At the r²SCAN level, Fe1 Hf2 Si2 (C2/m) shows an elastic constant (C46) of 0.6 GPa.